Simulation summary

At the AM05 level, H_i^0 in trigonal InAs (No. 156) (biaxially strained by +2% in the (0001) plane, supercell of 36 atoms, indium-rich) (remark: doubtful: it includes the strain energy of another functional's geometry) shows a defect formation energy of 1.08 eV. According to LDA (VWN), a (10-10)-oriented trigonal SiAl2 surface (No. 164) (film 17.2 angstroms in thickness) has a calculated energy gap of 0.00 eV. At the DFT (PBE) level, a (11-20)-oriented hexagonal ordered Ta0.5Nb0.5P surface (No. 187) (film 8.2 angstroms in thickness) (remark: doubtful: it includes the strain energy of another functional's geometry) shows a surface energy per unit area of 2.54 J m-2. According to PW91, a (11-20)-oriented rhombohedral BeGeAs2 surface (No. 160) (film 7.6 angstroms in thickness) has an ionisation energy of 4.97 eV.